[DFT-PBE] ordered Ga0.5Al0.5P0.25As0.75 (P1), neutral Ga_{As} (site 2 of 3), supercell size: 32 atoms: average outward displacement of the defect's nearest neighbors = 0.016 angstrom, maximum host-atom displacement = 0.088 angstrom
[DFT-PBE] Si3P4 (I-43d), neutral P_{Si}, supercell size: 28 atoms: average outward displacement of the defect's nearest neighbors = -0.028 angstrom, maximum host-atom displacement = 0.067 angstrom
[PBE+D3(BJ)] ordered Mo0.5W0.5S2 (P-6m2), neutral V_{W}, supercell size: 24 atoms: average outward displacement of the defect's nearest neighbors = 0.000 angstrom, maximum host-atom displacement = 0.078 angstrom
[DFT-PBEsol] SiGe (Cm), neutral Ge vacancy (site 2 of 5), 30-atom cell: average outward displacement of the defect's nearest neighbors = -0.605 angstrom, maximum host-atom displacement = 2.253 angstrom
[DFT-PBE] ZnAu2SiO4 (P-3m1), neutral V_{O} (3-fold site), supercell size: 32 atoms: average outward displacement of the defect's nearest neighbors = -0.004 angstrom, maximum host-atom displacement = 0.034 angstrom
[rev-vdW-DF2] GeSb2S2Te2 (R3m), neutral V_{Sb} (site 1 of 2), supercell size: 28 atoms: average outward displacement of the defect's nearest neighbors = 0.083 angstrom, maximum host-atom displacement = 0.287 angstrom
[DFT-PBEsol] ordered Sn0.25Si0.75O2 (C2), neutral V_{Si} (site 2 of 2), supercell size: 24 atoms: average outward displacement of the defect's nearest neighbors = -0.222 angstrom, maximum host-atom displacement = 0.585 angstrom
[DFT-PBE] Ir2RuTiO8 (Cmm2), neutral Ti_{Ir} (site 2 of 2), supercell size: 24 atoms: average outward displacement of the defect's nearest neighbors = -0.019 angstrom, maximum host-atom displacement = 0.061 angstrom
[DFT-PBEsol] 4H-germanium carbide, neutral V_{C} (site 2 of 2), biaxial ε∥ = -2% on (0001), 32 atoms/cell: average outward displacement of the defect's nearest neighbors = -0.037 angstrom, maximum host-atom displacement = 0.068 angstrom
[DFT-PBEsol] ordered InGa0.5Al0.5O3 (P-6m2), neutral Ga_{In}, supercell size: 30 atoms: average outward displacement of the defect's nearest neighbors = -0.131 angstrom, maximum host-atom displacement = 0.133 angstrom
[DFT-PBEsol] AlGa3AsP3 (R3m), neutral Ga vacancy, 32-atom cell: average outward displacement of the defect's nearest neighbors = -0.161 angstrom, maximum host-atom displacement = 0.369 angstrom
[PBE+D3(BJ)] Mo2WNbS8 (P3m1), neutral W_{Mo} (site 2 of 2), supercell size: 36 atoms: average outward displacement of the defect's nearest neighbors = 0.000 angstrom, maximum host-atom displacement = 0.005 angstrom
[DFT-PBEsol] Cu8PdMg3 (P-4m2), neutral V_{Cu} (6-fold site), supercell size: 24 atoms (remark: doubtful: the result may have an error that comes from the set-up or the analysis): average outward displacement of the defect's nearest neighbors = -0.058 angstrom
[DFT-PBEsol] Sn2AuIrZr2 (R3m), neutral V_{Sn} (10-fold site), supercell size: 24 atoms: average outward displacement of the defect's nearest neighbors = -0.005 angstrom, maximum host-atom displacement = 0.074 angstrom
[DFT-PBE] ordered In0.5Ga1.5O3 (R3), neutral V_{In}, supercell size: 40 atoms: average outward displacement of the defect's nearest neighbors = 0.119 angstrom, maximum host-atom displacement = 0.334 angstrom
[DFT-PBEsol] InAl2P3 (P3m1), neutral Al-on-P antisite (next to 1 Al and 3 In), 24-atom cell: average outward displacement of the defect's nearest neighbors = 0.103 angstrom, maximum host-atom displacement = 0.305 angstrom